CsCo2O4 in I-4 | DFT-HSE06 | calculated least direct gap 2.92 eV | density 3.86 g/cm³